Formula & Space group & Case & Functional & Lowest zone-centre optic mode frequency (negative when imaginary) [cm-1] \\
\hline
Ni$_{2}$CuGa & P4/mmm & - & HSE12s & 136.4 \\
TiRu$_{2}$RhAl$_{2}$ & Cmmm & - & PET-OMat-S (machine-learned potential) & 133.5 \\
In$_{3}$AlPAs$_{3}$ & R3m & ε_[1$\bar{1}$00] = +3%, uniaxial & HSE06 & 39.58 \\
ZnAl$_{2}$SnO$_{6}$ & P$\bar{3}$m1 & - & rVV10 & 55.44 \\